Formula & System & Method & Remark & Shortest bond length Al-N [Å] & Longest bond length Al-N [Å] & Bond length Al-C (to the adsorbate) [Å] \\
\hline
pristine AlN (101̄0) facet & surface Al atom (bonded to 3 N, and to C of the adsorbate; level with the adsorbate-free surface's top heavy atom) beside reacted AlEt3 (split into C4H10Al (on Al and N) and C2H5 (on Al)), coverage = 1.08/nm2 & r2SCAN+rVV10 & other products may be lower & 1.84 & 1.88 & 2.16 \\